First-principles data

## Sr3Cu4Ge4 (space group Immm), (017) surface
r2SCAN+rVV10 results
E_surf: 0.99 J/m²

## Nb₁₂InSn₃ (212) (space group Pmmm)
DFT-PBEsol results
E_surf: 2.07 J/m²